First-principles data

Formula	Symmetry	System	Functional	Incompressibility [GPa]
CuBiPCl	P3m1	-	PET-MAD-S 1.6+D3(BJ) (machine-learned potential)	34
titanium molybdenum nitride TiMoN₂	P6̄m2	-	PET-MAD-S 1.6 (machine-learned potential)	305
intermetallic PtCo₂Ni	P3m1	-	PET-OMat-S (machine-learned potential)	208
ordered In₀.₅Al₀.₅P	P6̄m2	-	DFT (PBEsol)	74
HfSi2GeO8	Pm	-	r2SCAN+rVV10	32
MnZn5O6	P3m1	-	rigid-ion Morse (force field)	137
titanium tantalum silicide TiTaSi	Ima2	-	MACE-MPA-0 (machine-learned potential)	177
intermetallic RuCu₂Al₆	Cmmm	-	PET-MAD-S 1.6 (machine-learned potential)	104
hafnium vanadium nitride HfV₅N₆	P6̄m2	-	PET-OMat-S (machine-learned potential)	308
yttrium niobium oxide YNbO₄	Imm2	-	SevenNet-0 (machine-learned potential)	92
In3PAs2	P3m1	-	DFT (PBE)	52
PbCaF4	R-3m	-	PET-MAD-S 1.6 (machine-learned potential)	75
rock-salt SnP	Fm-3m	-	DFT (PBEsol)	83
LiSbS₂	R3̄m	-	PBE+D3	48
NaAgO	R3m	-	MACE-MPA-0 (machine-learned potential)	52
NiAs-type CuSn	-	-	PET-OMat-S (machine-learned potential)	66
Be₂TiGeO₆	R3	-	MACE-MPA-0 (machine-learned potential)	73
wurtzite Si₀.₅Ge₀.₅	P6₃mc	-	r2SCAN meta-GGA	85
NbSiC₂	P3m1	-	MACE-MPA-0 (machine-learned potential)	136
ordered In₀.₂₅Ga₀.₅Al₀.₂₅Sb	Pm	-	PET-OMAD-S (machine-learned potential)	48
MgLi	Pm-3m	on the lattice of MgAg	DFT (PBEsol)	41
ordered Mg₀.₃₇₅Cd₀.₆₂₅O	Pm	-	SevenNet-0 (machine-learned potential)	96
Ga3P2As	Imm2	on the lattice of In3P2As	PET-OMat-S (machine-learned potential)	17
scandium yttrium aluminum oxide ScY₂AlO₆	P6̄m2	-	DFT (PBE)	160